Calculated properties

GGA-PBEsol run on NaLiCr2F8 (space group Immm, #71), under biaxial strain of +2.4% in the (100) plane finished: lattice constant a = 6.009 Å, lattice constant b = 6.720 Å, lattice constant c = 7.320 Å, density = 3.212 g/cm³, mean distance to the nearest neighbour = 1.941 Å, shortest distance from Cr to its first shell of neighbours = 1.880 Å
r²SCAN run on CaLaAuSi3 (space group Amm2), on the lattice of BaLaAuSi3 finished: calculated band gap = 0.0 eV
PBE+U run on K2Mn2O3F2 (space group C2/m) finished: volume = 19 Å³/atom
GGA-PBEsol run on In2PAs (space group P-4m2, #115), under biaxial strain of +0.75% in the (001) plane finished: volume = 27 Å³/atom
GGA-PBEsol run on Sn2SbCl (space group P-6m2, #187) finished: lattice constant a = 4.290 Å, lattice constant c = 7.380 Å, density = 5.572 g/cm³, mean distance to the nearest neighbour = 3.071 Å
GFN1-xTB (tight binding) run on ZrTi3O8 (space group C222, #21), under biaxial strain of +1.6% in the (010) plane finished: volume = 11 Å³/atom
r2SCAN+rVV10 run on Cd3SSeTe (space group Cm, #8), Cm site ordering, fraction of unlike pairs = 57% (remark: doubtful: it includes the strain energy of another functional's geometry) finished: formation energy = -0.7 eV/atom
rigid-ion Morse (force field) run on zirconium oxide (ZrO2) (space group P42/nmc, #137), sheared by +1.12% between the [110] and [001] axes (remark: doubtful) finished: energy relative to the unstrained cell = 0.479 meV/atom, shear stress = 1.245 GPa
WC run on rhombohedral barium titanium oxide, under biaxial strain of +3% in the (0001) plane finished: energy relative to the unstrained cell = 20.63 meV/atom, mean in-plane stress, positive in tension = 8.343 GPa
GGA-PBE run on AuAg2Pb2 (space group Aea2, #41), fixed AuAg2In2 cell (remark: doubtful) finished: density of states within about 0.2 eV of the Fermi level = 0.316 states/eV per atom
rigid-ion Morse (force field) run on GeSi3O8 (space group C2, #5), under biaxial strain of +3% in the (001) plane finished: volume = 16 Å³/atom
GGA-PBEsol run on zincblende tin monocarbide (remark: doubtful) finished: mean electronic relative permittivity = 10.26, long-wavelength refractive index (mean over directions) = 3.204
MACE-MPA-0 (machine-learned potential) run on CoAgGe2 (space group Pmn21, #31) finished: lowest optical phonon at the zone centre (negative if imaginary) = 46.53 cm⁻¹
LAK run on Hf2SiGeO8 (space group Imm2, #44) finished: hole mass (harmonic mean over directions) = 1.748 m_e
r²SCAN run on CuAlTi2O6 (space group R3, #146), (0001) in-plane biaxial strain of +2.4%, no out-of-plane cell relaxation (remark: doubtful) finished: static dielectric constant = 32
GGA-PBE run on Ge2SiN4 (space group I-42d), -2% biaxial strain in the (001) plane finished: volume = 11 Å³/atom
GGA-PBEsol run on CoAl4 (space group I4/m, #87), [001] axis strained by +1.6%, remaining dimensions unchanged finished: density of states within about 0.2 eV of the Fermi level = 0.483 states/eV per atom, energy relative to the unstrained cell = 2.141 meV/atom, uniaxial stress, positive in tension = 3.063 GPa
Stillinger-Weber (force field) run on WSeTe, nanosheet, +0.75% uniaxial strain along the shortest lattice vector finished: lowest optical phonon at the zone centre (negative if imaginary) = 130.6 cm⁻¹
GGA-PBEsol run on Ba2MnVO6 (space group P4/mmm, #123) finished: magnetic moment = 0.3 μB/atom
r²SCAN run on Na2Mg2CS (space group P4mm, #99), under biaxial strain of -1.5% in the (001) plane finished: electron effective mass = 0.22 m_e
GGA-PBE run on Fe2PBr (space group R-3m, #166), 6 GPa finished: mean Fermi velocity = 1.451 10⁵ m/s, largest spin moment on one atom = 1.103 μB
rev-vdW-DF2 run on Si4C3Ge (space group P3m1) finished: formation energy = 0.0 eV/atom
GGA-PBE run on B2 TiRu (space group Pm-3m, #221) finished: density of states within about 0.2 eV of the Fermi level = 0.257 states/eV per atom, mean Fermi velocity = 7.087 10⁵ m/s
rigid-ion Morse (force field) run on TiSi2O6 (space group C222, #21), under biaxial strain of -1.5% in the (100) plane finished: volume = 15 Å³/atom